Calculated properties

Within r²SCAN+rVV10+SOC, Mo substituting for Ta in TaP [I41md] (1 in 18) is found to have a substitution energy of 0.81 eV.